Ge6S3SeTe2 (P1), neutral vacancy on the S sublattice (5-fold site), 24-atom cell, μi = μi(pure element); WC (remark: doubtful: it includes the strain energy of another functional's geometry); E_form: 2.46 eV